Simulation summary

[DFT-HSE06] K2SiAs2 in No. 72: calculated bandgap = 1.73 eV
[DFT-HSE06] ZnCdMgSe3 in No. 156, (11-20)-oriented surface, 8.3 Å thick: calculated bandgap = 2.83 eV
[DFT-HSE06] ScY2Mg3 in No. 123: calculated bandgap = 0.00 eV
[DFT-HSE06] Sn2AuNi in No. 59, (100)-oriented surface, 7.7 Å thick: calculated bandgap = 0.00 eV